Calculated properties

Compound & Symmetry & Method & Remark & Heat of formation [eV/atom] \\
\hline
Cs2K2Ag2SbBi & Pm, no. 6 & DFT-PBE & - & -0.4 \\
Cu2Sb-type manganese aluminum germanide & P4/nmm, no. 129 & DFT (LDA) & doubtful: it includes the strain energy of another functional's geometry & -0.2 \\
InScAl2O6 & P2_1/c, no. 14 & MACE-MPA-0 (machine-learned potential) & - & -2.7 \\
YSc2AlN4 & C2/m, no. 12 & DFT-PBE & - & -1.5 \\